First-principles data

With HSE06, we obtain for Cu2OF2 in C2/c a theoretical direct band gap of 3.98 eV.
With r2SCAN+U, we obtain for Co2CuO3 in #160 a cell volume per atom of 10.6 Å³ per atom.